* Ru(Me-amd) adsorbed on Al-terminated RuAl(100), Me-amd: N,N'-dimethylacetamidinate: rev-vdW-DF2 shortest Ru-Al distance (adsorbate Ru, surface Al) 2.37 Å, shortest adsorbate-surface Ru-Ru bond length 2.87 Å, shortest N-Al distance (adsorbate N, surface Al) 1.96 Å, maximum Ru–N bond distance in the adsorbate 2.40 Å, maximum C–N bond distance in the adsorbate 1.47 Å, length of the Ru–C bond in the adsorbed state 2.13 Å